First-principles data

rhombohedral Cd3Se2Sn2Te3 in #160 (using the Pb3Sn2Se2Te3 cell parameters) was studied in PBEsol, where its density of states within about 0.2 eV of the Fermi energy equals 0.123 states/eV per atom.
Ir3Ni in P-6m2 was studied in r2SCAN, where its ab-plane ρ × λ equals 5.522 10⁻¹⁶ Ω m² and its ρλ along the c-axis equals 4.114 10⁻¹⁶ Ω m².
Within GW (G0W0 from HSE06), rhombohedral CaSe (calcium selenide) in #160 (using the SrSe cell parameters) is found to have a calculated E_g (direct) of 3.736 eV. In the lab, unstrained CaSe (phase not stated) shows a smallest direct gap of 4.9 eV (2 K, at X).
Within DSH, rock-salt calcium oxide in #225 is found to have a calculated energy band gap of 6.95 eV. In experiments on CaO (Fm-3m), the band gap is 6.9 eV (direct, from optical data).